Computed values

With PBEsol, we obtain for the (010) facet of NaSO2Br (P2_1/m) (5.5 Å thin film) a conduction band minimum below the vacuum level of 4.58 eV.